Y<sub>4</sub>BiSb<sub>3</sub> in Cmmm, orthorhombic, at 2 GPa | r2SCAN meta-GGA | longest Sb–neighbour distance in the first coordination sphere: 3.089 Å | relative change in volume ΔV/V<sub>0</sub>: -3.006 %
InGaAlSb3 in Cm, -3% uniaxial strain along [001] | HSE06 hybrid DFT | longest Sb–neighbour distance in the first coordination sphere: 2.822 Å | mean strain normal to the load axis: 0.994 %